First-principles data

Crystal	Symmetry	Method	Bulk modulus K [GPa]
AuTi4C2As	P-6m2	PET-OMat-S (machine-learned potential)	157